Cu4Si (space group Im-3m, No. 229) / PET-MAD-S 1.6 (machine-learned potential) / ΔEf 0.33 eV atom⁻¹